First-principles data

formula  functional  frequency of the lowest Γ-point optical mode (negative values denote imaginary frequencies) [cm⁻¹]
rhombohedral InSe  r²SCAN+D3(BJ)  40.55